DFT results

Compound; Case; Functional; Remark; Result
clean (101̄0) surface of AlN; "surface Al atom (bonded to 3 N, and to Cl of the adsorbate; 0.1 Å below the adsorbate-free surface's top heavy atom) beside reacted SiH2Cl2 (split into ClH2Si (on Al and N) and Cl (on Al)), 1.08 nm⁻² coverage"; HSE06 ΔSCF on r2SCAN+rVV10 geometries; "its lab check passed, but had no case like this; its calibration, in a metal, may not carry over; other products may be lower"; Al 2p3/2 BE (vs. E_vac of the adsorbate-free surface, one-point calibration to experiment) 77.90 eV
Al₂O₃ (amorphous, 7.2 surface OH per nm²); "surface Al atom (bonded to 5 O, and to F of the adsorbate; 2.0 Å below the adsorbate-free surface's top heavy atom) beside intact adsorbed TaF5, 0.90 nm⁻² coverage"; PBEsol ΔSCF on r2SCAN+rVV10 geometries; "its lab check passed, but had no case like this; one small patch, and a learned potential made the glass; the surface is metastable, as it has a lower form; its calibration, in a metal, may not carry over; a bond of the surface opens"; Al 2p3/2 BE (vs. E_vac of the adsorbate-free surface, one-point calibration to experiment) 79.39 eV
clean (110) surface of NiAl; Al atom (bonded to C and 2 Cl, and to Ni of the surface) of intact adsorbed AlMeCl2, 1.08 nm⁻² coverage; r2SCAN ΔSCF on r2SCAN+rVV10 geometries; "its lab check passed, but had no case like this; its calibration, in a metal, may not carry over"; Al 2p3/2 XPS peak position on a Fermi-referenced binding-energy scale calibrated with one measured line 73.31 eV
bare RuAl(110); "surface Al atom (bonded to 6 Ru and 3 Al, and to Ti of the adsorbate; 0.1 Å below the adsorbate-free surface's top heavy atom; one of 2 alike) beside reacted TiBr4 (split into Br3Ti (on Al and Ru) and Br (on Ru)), coverage 1.00 per nm²"; RPBE ΔSCF on r2SCAN+rVV10 geometries; "its lab check passed, but had no case like this; its calibration, in a metal, may not carry over; other products may be lower"; Al 2p3/2 XPS peak position on a Fermi-referenced binding-energy scale calibrated with one measured line 71.96 eV